Simulation summary

| Compound | Case | Method | Remark | Lowest-energy charge state with the Fermi level at the GaN valence band edge [e] | Most stable defect charge when the Fermi energy is at the bottom of the GaN conduction band [e] |
|---|---|---|---|---|---|
| a Ga dangling bond (backed by three N) with Si in place of the Ga near the interface of SiO2 on the polar faces of GaN | 0.6 Å into the GaN from interface 1, the Ga face, (0001), of GaN against SiO2 | r2SCAN | one site in one model; shallow levels aren't counted | 2 | 0.00 |
| interstitial H near the interface of pseudomorphic Al0.25Ga0.75N on GaN(0001) | 2.5 Å into the GaN from interface 2, the N face, (000-1), of GaN against Al0.25Ga0.75N, bonded to 1 N at charge +1, bonded to 3 Ga at charge -1 | TASK | one site in one model; shallow levels aren't counted | 1 | -1 |
| near-interface N vacancy in Al2O3/GaN(0001) | 1.5 Å into the GaN from interface 1, the Ga face, (0001), of GaN against Al2O3, at a site bonded to 4 Ga | HISS | one site in one model; shallow levels aren't counted; the defect moves or rebonds away from this site; includes a wider rearrangement of the stack | 3 | -1 |
| Ga vacancy (V_Ga) near the heterojunction of pseudomorphic Al0.5Ga0.5N with GaN(0001) | 6.0 Å into the Al0.5Ga0.5N from interface 2, the N face, (000-1), of GaN against Al0.5Ga0.5N, at a site bonded to 4 N | r2SCAN | one site in one model; shallow levels aren't counted; a nearby site is lower; a lower state of another sort isn't counted | 0.00 | -3 |